The reaction Si-N + NH3 → Si-NH2 + H-N of one molecule with one Si-N bond in hydrogenated amorphous silicon carbon nitride (SiCN:H) with 21 at.% H (model composition Si46N32C26H28) (single representative site, d(Si–N) = 1.86 Å, attacked Si coordination: 2 N + 2 C, leaving N coordination: 3 Si, ∠Si–N–Si = 117° and 128° to the breaking bond) was studied in PBE0-D3(BJ) on r2SCAN+rVV10 geometries (remark: barely checked against measurements; the glass is a bond-switching model; this glass's gap and easiest reactions may be those of defects; probably about 0.2 eV too low, to judge by coupled cluster on molecules; a higher saddle may lie on the way; counted from a lower form of the glass), where its transition state energy E_TS (referenced to the free gas and pristine glass) equals 2.34 eV.
the elementary step OH* → H* + O* on the Si-terminated (011) facet of IrSi (indexed in the cell with b < a < c) was studied in harmonic transition-state theory on RPBE//rev-vdW-DF2, where its log10(k_f/s⁻¹) at 200 °C equals -1.8, its log10(k_f/s⁻¹) at 300 °C equals 0.7, its log10(k_f/s⁻¹) at 400 °C equals 2.5 and its log10 of the reverse reaction rate per site in s⁻¹ at unit coverages and 300 °C equals 10.9.
the second transition state in the aqueous cleavage of the Mo-O bond of MoO2(OH)-OMoO2OH (a cluster model of MoO3) by H2O2 (keeping its O-O bond) (3 further explicit waters, etchant at 1 mol/L, a path on which the metal first binds the new group; at this point: H transfer) was studied in B3LYP-D4/C-PCM, where its interatomic distance r(Mo-O) for the bond to the departing group equals 2.001 Å and its absolute value of the imaginary frequency equals 426 cm-1.
Within rev-vdW-DF2, the elementary step SiH3OC(CH3)(CHC(CH3)(O))(ads) → acac(ads) + SiH3(ads) on the Mo(110) surface (acac: acetylacetonate) (remark: this method missed its lab check; a lower, chelated state may have been missed; it probably has a faster way to split) is found to have an energy barrier for the surface reaction from the adsorbed initial state of 0.20 eV.
Within PBEsol on rescaled r2SCAN geometries, the substitutional-interstitial Mo-O pair (Mo on the Al site) in cubic Al (Fm-3m) (separated by 4.31 Å, 1 host atom adjacent to both, 4 Al around O, 108-site supercell) (remark: not checked against measurements; takes r2SCAN's k-mesh correction, which is too large for this functional; may not be converged with the k-mesh) is found to have an E_bind (> 0 attractive, < 0 repulsive) of 0.088 eV.
Within r2SCAN with HSE06 band edges, a Cr interstitial (Cr_i) in diamond (C) (each chemical potential set to the energy per atom of the pure element) (remark: a lower state may be missing; not checked against measurements) is found to have a defect formation energy at mid-gap of 15.41 eV and a defect charge state q (E_F at midgap) of 0.00 e.
Within ωB97X-D3(BJ), an intermediate of the gas-phase ligand exchange MoH2Cp2 + AlH3 → MoH3Cp + AlH2Cp (singlet, with both the old and the new bonds) is found to have a ΔS(298 K, 1 bar) relative to separated reactants of -155.2 J/(mol K), a length of the extra molybdenum-aluminum bond connecting the two reaction partners of 3.05 Å, a Mo-Al MBO (additional reactant–reactant bond) of 0.26 and a sum of Hirshfeld atomic charges Σq over the fragment from reactant 1 of 0.20 e.
Within PBEsol ΔSCF on r2SCAN+rVV10 geometries, a surface Si atom (bonded to 2 Si and 4 Ti, and to Pt of the adsorbate; level with the adsorbate-free surface's top heavy atom; one of 2 alike) beside reacted Pt(MeCp)Me3 (split into C3H9Pt (on Si and Ti) and C6H7 (on Ti)) on pristine C54 TiSi2(001) (surface coverage 0.64 nm⁻²) (remark: its lab check passed, but had no case like this; the thin slab distorts; the surface is metastable, as it has a lower form; other products may be lower) is found to have a BE(Si 2p3/2) relative to the Fermi edge with single-line experimental calibration of 99.47 eV and a Si 2p3/2 CLS relative to the substrate component of 0.31 eV.